Formula & Space group & Case & Functional & Remark & Result \\
\hline
CaFeO2Cl & C2/m & (100) surface, 4.7 Å film & HSE03 & not the ground state; doubtful: the run may have ended in a false, metastable or unconverged electronic or spin state & theoretical energy band gap 0.00 eV \\
SnGe3 & I-42d & neutral Ge vacancy (next to 2 Ge and 2 Sn), 32-atom cell & PBEsol & - & mean density of states in a window of roughly ±0.4 eV centred on E_F 0.230 states/eV per atom \\
Hf2TeSH2Br2 & Pm & - & optPBE-vdW & - & average volume per atom 20.4 Å³ per atom \\
MgCd5SeTe5 & Pm & bromine substitutional on selenium, 1/4 substitution & PBEsol & - & substitution energy E_sub 0.55 eV \\
MgCdZn3Te5 & Cm & (010) face, 6.6 Å thick film & HSE06 & - & theoretical direct gap E_g,dir 2.649 eV \\
Mn2CoNi & I-4m2 & (100) face, 3.5 Å thick film & r2SCAN & - & surface energy 1.59 J m⁻² \\
NiCu2Al & R3m & (11-20) face, 5.2 Å thick film & r2SCAN & - & mean density of states in a window of roughly ±0.2 eV centred on E_F 0.534 states/eV per atom \\
Pb3SeTe2 & Pmmn & (010) face, 6.4 Å thick film & LDA & doubtful: it includes the strain energy of another functional's geometry & surface energy 0.21 J m⁻² \\
HfTiSSe3 & - & V substituting for Ti in a sheet, 1 in 6 & r2SCAN+D3(BJ)-ATM & - & WF 5.87 eV \\
MnFeNi2 & R3m & - & r2SCAN & doubtful & elastic modulus C44 67.13 GPa; Poisson's ratio (Voigt–Reuss–Hill average) 0.322; polycrystalline longitudinal sound velocity 5.624 km/s; polycrystalline shear wave velocity 2.883 km/s; θ_D^el 422.4 K \\
BaMgAsH & P3m1 & Ge substituting for As, 1 in 9 & TASK & - & net μ_spin per cell 0.995 Bohr magnetons; largest on-site spin moment 0.334 Bohr magnetons \\
Cd4Al6O12Te & I-43m & neutral Cd vacancy, 46-atom cell, from the pure elements & MACE-MPA-0 (machine-learned potential) & - & E_f 2.83 eV \\
Mg14SiSb & P-6m2 & neutral N interstitial, 32-atom cell, from the pure elements & r2SCAN & - & E_f -1.89 eV \\
Mg2YAg & Cmcm & titanium substitutional on yttrium, 1/8 substitution & HISS & doubtful & net μ_spin per cell 1.997 Bohr magnetons \\
Rb3KGa4H4 & Pm & - & r2SCAN & doubtful & mean NN distance 2.069 Å \\
Ti4InBiN2 & P-6m2 & phosphorus substitutional on nitrogen, 1/8 substitution & vdW-DF3-opt2 & - & mean density of states in a window of roughly ±0.4 eV centred on E_F 0.671 states/eV per atom \\
MgRuCoSi & F-43m & (110) face, 8.2 Å thick film & r2SCAN & - & mean density of states in a window of roughly ±0.2 eV centred on E_F 0.729 states/eV per atom \\
Ca3PdGa3Ge2 & P-62m & (10-10) face, 6.0 Å thick film & r2SCAN & - & WF 3.39 eV \\
Sn4GeSi3 & Amm2 & - & HSE06 & - & theoretical largest gap near E_F 0.532 eV; theoretical occupied-unoccupied gap 0.532 eV \\
TaNb2Mo3 & Cmm2 & (100) face, 9.6 Å thick film & rev-vdW-DF2 & doubtful: it includes the strain energy of another functional's geometry & surface energy 3.36 J m⁻² \\
Sc4RuInGa2 & R-3m & Hf substituting for Sc (14-fold site), 1 in 16 & OFR2 & - & mean density of states in a window of roughly ±0.4 eV centred on E_F 0.467 states/eV per atom \\
MnPt2Ag & P4/mmm & neutral Pt-on-Ag antisite, 32-atom cell & r2SCAN+rVV10 & - & mean density of states in a window of roughly ±0.4 eV centred on E_F 0.483 states/eV per atom; net μ_spin per cell 0.000 Bohr magnetons; largest on-site spin moment 4.087 Bohr magnetons \\
Sc3Au2Cu & P4/mmm & - & HSE12s & - & mean density of states in a window of roughly ±0.2 eV centred on E_F 0.502 states/eV per atom \\
Sb4STe5 & Cm & 2D sheet, N = 2 layers & HSEsol & - & theoretical energy band gap 0.56 eV \\
Ba2SrIn2As4 & C2/m & (010) face, 6.5 Å thick film & r2SCAN & - & electron affinity 2.76 eV \\
Pt7Cu2 & P-31m & neutral B interstitial, 27-atom cell, Pt-rich & OFR2 & doubtful: it includes the strain energy of another functional's geometry & E_f -0.15 eV \\
KSnH & P2_1/m & - & PBEsol & - & θ_D^el 189.8 K \\
Ga7As2Sb5 & I-4m2 & neutral missing gallium atom (site 3 of 4), simulation box of 28 atoms & r2SCAN+rVV10 & - & theoretical largest gap near E_F 0.267 eV; theoretical occupied-unoccupied gap 0.000 eV \\
In7GaP7Sb & Cm & neutral antimony-on-phosphorus antisite (site 5 of 7), simulation box of 32 atoms & PBE0-1/3 & - & theoretical largest gap near E_F 1.681 eV; theoretical occupied-unoccupied gap 1.681 eV \\
Zn3STe2 & P6_3mc & - & M05 & - & theoretical largest gap near E_F 2.111 eV; theoretical occupied-unoccupied gap 2.111 eV \\
Sc5S2 & C2/c & - & HISS & - & mean density of states in a window of roughly ±0.4 eV centred on E_F 0.581 states/eV per atom \\
Mg2GaPN4 & Pmn2_1 & copper substitutional on magnesium, Cu doping level: 12.5% & r2SCAN & - & cell parameter a 6.097 Å; lattice parameter b 5.633 Å; lattice constant c 5.088 Å; mean dopant–neighbour distance over the 4 closest atoms 2.044 Å; volume change per atom -0.520 % \\